Calculated properties

AlB3N3As (space group Pm, no. 6); SevenNet-l3i5 (machine-learned potential); shear modulus (Hill average) 51.19 GPa; Young's modulus (Hill average) 135.8 GPa; Poisson's ratio (Hill average) 0.326; longitudinal speed of sound in a polycrystal 7.584 km/s; transverse speed of sound in a polycrystal 3.851 km/s; elastic Debye temperature 584.9 K
PbSi3C3Sn (space group Pm, no. 6); PET-OMAD-S (machine-learned potential) (remark: doubtful: it relaxed to a cell whose proportions differ from the given one's by over 8%); shear modulus (Hill average) 65.64 GPa; Young's modulus (Hill average) 165.2 GPa; Poisson's ratio (Hill average) 0.258; longitudinal speed of sound in a polycrystal 5.728 km/s; transverse speed of sound in a polycrystal 3.271 km/s; elastic Debye temperature 437.9 K
LiHfNO (space group P-6m2, no. 187); MACE-MPA-0 (machine-learned potential); shear modulus (Hill average) 70.14 GPa; Young's modulus (Hill average) 184.0 GPa; elastic constant C11 221.3 GPa; elastic constant C12 158.6 GPa; elastic constant C13 77.79 GPa; elastic constant C33 406.5 GPa
AlB4P3As2 (space group R3m, no. 160); SG4; shear modulus (Hill average) 82.75 GPa; Young's modulus (Hill average) 204.8 GPa; elastic constant C11 249.4 GPa; elastic constant C12 46.03 GPa; elastic constant C13 67.64 GPa; elastic constant C33 322.4 GPa
TaMo3Au2 (space group Amm2, no. 38); EAM (force field) (remark: doubtful: it relaxed to a cell whose proportions differ from the given one's by over 8%); shear modulus (Hill average) 55.08 GPa; Young's modulus (Hill average) 150.3 GPa; highest zone-centre vibration of the computed cell 225.7 cm⁻¹; Poisson's ratio (Hill average) 0.365; longitudinal speed of sound in a polycrystal 4.261 km/s; transverse speed of sound in a polycrystal 1.967 km/s
Mg2Pt6B (space group Fm-3m, no. 225); PET-MAD-S 1.6 (machine-learned potential); shear modulus (Hill average) 66.23 GPa; Young's modulus (Hill average) 176.2 GPa; elastic constant C11 273.2 GPa; elastic constant C12 123.2 GPa; elastic constant C44 60.95 GPa; Poisson's ratio (Hill average) 0.330
CGe3Si6 (space group Imm2, no. 44); DFT-PBEsol; shear modulus (Hill average) 61.00 GPa; Young's modulus (Hill average) 150.9 GPa; Poisson's ratio (Hill average) 0.237; Vickers hardness (empirical estimate) 9.211 GPa; longitudinal speed of sound in a polycrystal 7.080 km/s; transverse speed of sound in a polycrystal 4.159 km/s
Mg5CdPt4Au2 (space group I4/mmm, no. 139); PET-OMat-S (machine-learned potential); shear modulus (Hill average) 45.44 GPa; Young's modulus (Hill average) 119.8 GPa; highest zone-centre vibration of the computed cell 304.9 cm⁻¹; energy of mixing from Mg3Pt2Au and Cd3Pt2Au in the P4/mmm structure 1.917 meV/atom; Poisson's ratio (Hill average) 0.318; longitudinal speed of sound in a polycrystal 3.837 km/s
Na2CdThTe4 (space group P2/m, no. 10); PET-MAD-S 1.6 (machine-learned potential); shear modulus (Hill average) 13.70 GPa; Young's modulus (Hill average) 35.52 GPa; Poisson's ratio (Hill average) 0.296; longitudinal speed of sound in a polycrystal 2.843 km/s; transverse speed of sound in a polycrystal 1.530 km/s; elastic Debye temperature 160.3 K
Mg3Te2S (space group Cm); PET-OMAD-S+D3(BJ) (machine-learned potential); shear modulus (Hill average) 11.32 GPa; Young's modulus (Hill average) 29.96 GPa; highest zone-centre vibration of the computed cell 348.1 cm⁻¹; Poisson's ratio (Hill average) 0.324
CdSnPAs (space group I2_12_12_1, no. 24); DFT-PBEsol; shear modulus (Hill average) 26.58 GPa; Young's modulus (Hill average) 69.36 GPa; Poisson's ratio (Hill average) 0.305; longitudinal speed of sound in a polycrystal 4.230 km/s; transverse speed of sound in a polycrystal 2.241 km/s; elastic Debye temperature 250.3 K
Mo3AsP2 (space group P-6m2); PET-OMat-S (machine-learned potential); shear modulus (Hill average) 127.5 GPa; Young's modulus (Hill average) 315.0 GPa; elastic constant C11 304.9 GPa; elastic constant C12 90.69 GPa; elastic constant C13 152.2 GPa; elastic constant C33 447.8 GPa
CaMgAg4 (space group F-43m, no. 216); MACE-MPA-0 (machine-learned potential); shear modulus (Hill average) 21.79 GPa; Young's modulus (Hill average) 57.89 GPa; elastic constant C11 76.68 GPa; elastic constant C12 46.03 GPa; elastic constant C44 27.58 GPa; Poisson's ratio (Hill average) 0.329
Hf3ZrV2N6 (space group P-6m2, no. 187); MACE-MPA-0 (machine-learned potential); shear modulus (Hill average) 129.0 GPa; Young's modulus (Hill average) 326.9 GPa; elastic constant C11 418.4 GPa; elastic constant C12 137.3 GPa; elastic constant C13 129.5 GPa; elastic constant C33 480.2 GPa
Ba2Sr2Ti2Te3Se5 (space group P1, no. 1); PET-OMat-S (machine-learned potential); shear modulus (Hill average) 10.59 GPa; Young's modulus (Hill average) 27.13 GPa; highest zone-centre vibration of the computed cell 356.8 cm⁻¹; Poisson's ratio (Hill average) 0.281; longitudinal speed of sound in a polycrystal 2.765 km/s; transverse speed of sound in a polycrystal 1.525 km/s
wurtzite AlN (space group P6_3mc, no. 186); PET-OMAD-S (machine-learned potential); shear modulus (Hill average) 117.1 GPa; Young's modulus (Hill average) 292.2 GPa; elastic constant C11 370.2 GPa; elastic constant C12 130.7 GPa; elastic constant C13 93.87 GPa; elastic constant C33 362.1 GPa [measured: shear modulus = 137 GPa (ceramic, 298 K, hot-pressed), Young's modulus = 300 GPa (ceramic, 95% purity, zero open porosity), C11 = 410 GPa, C12 = 149 GPa, C13 = 99 GPa (wurtzite, 298 K), C33 = 389 GPa]
Ba2SrZn3O6 (space group C2, no. 5); DFT-HSE06; shear modulus (Hill average) 36.59 GPa; Young's modulus (Hill average) 97.06 GPa; highest zone-centre vibration of the computed cell 638.2 cm⁻¹; energy of mixing from BaZnO2 and SrZnO2 in the P3121 structure 2.399 meV/atom; Poisson's ratio (Hill average) 0.326; longitudinal speed of sound in a polycrystal 5.048 km/s
CaPtO3 (space group Cmcm); DFT-r2SCAN; shear modulus (Hill average) 80.11 GPa; Young's modulus (Hill average) 207.7 GPa; Poisson's ratio (Hill average) 0.296; longitudinal speed of sound in a polycrystal 5.822 km/s; transverse speed of sound in a polycrystal 3.132 km/s; elastic Debye temperature 461.0 K
Pb4SnTe5 (space group C2/m, no. 12); PET-MAD-S 1.6 (machine-learned potential); shear modulus (Hill average) 20.36 GPa; Young's modulus (Hill average) 51.94 GPa; Poisson's ratio (Hill average) 0.275; longitudinal speed of sound in a polycrystal 2.939 km/s; transverse speed of sound in a polycrystal 1.637 km/s; elastic Debye temperature 166.5 K
Zr3Hf2NbN6 (space group P3m1, no. 156); MACE-MPA-0 (machine-learned potential); shear modulus (Hill average) 121.6 GPa; Young's modulus (Hill average) 316.6 GPa; elastic constant C11 420.5 GPa; elastic constant C12 176.5 GPa; elastic constant C13 203.7 GPa; elastic constant C33 392.6 GPa
In3Ga2N5 (space group Imm2, no. 44); PET-MAD-S 1.6 (machine-learned potential); shear modulus (Hill average) 72.32 GPa; Young's modulus (Hill average) 187.8 GPa; Poisson's ratio (Hill average) 0.298; Vickers hardness (empirical estimate) 10.92 GPa; longitudinal speed of sound in a polycrystal 6.137 km/s; transverse speed of sound in a polycrystal 3.291 km/s
MgPd2Ga (space group P6_3/mmc, no. 194); MACE-MPA-0 (machine-learned potential); shear modulus (Hill average) 31.32 GPa; Young's modulus (Hill average) 84.07 GPa; elastic constant C11 151.8 GPa; elastic constant C12 74.87 GPa; elastic constant C13 67.78 GPa; elastic constant C33 98.88 GPa
Na7TaO6 (space group R3); MACE-MPA-0+D3(BJ) (machine-learned potential); shear modulus (Hill average) 25.00 GPa; Young's modulus (Hill average) 67.04 GPa; elastic constant C11 103.4 GPa; elastic constant C12 70.24 GPa; elastic constant C13 46.92 GPa; elastic constant C33 99.66 GPa
baddeleyite (ZrO2); PET-OMAD-S (machine-learned potential); shear modulus (Hill average) 86.29 GPa; Young's modulus (Hill average) 221.0 GPa; energy relative to the P42/nmc structure -24.44 meV/atom; Poisson's ratio (Hill average) 0.280; longitudinal speed of sound in a polycrystal 6.939 km/s; transverse speed of sound in a polycrystal 3.833 km/s [measured: shear modulus = 96.3 GPa (monoclinic, polycrystal, 298 K), Young's modulus = 240 GPa (monoclinic, ceramic), Poisson's ratio = 0.3 (monoclinic, ceramic); ZrO2 (phase not stated): longitudinal speed of sound = 7020 m/s (ceramic, sample density 5.70 g/cm3), transverse speed of sound = 3660 m/s (ceramic, sample density 5.70 g/cm3)]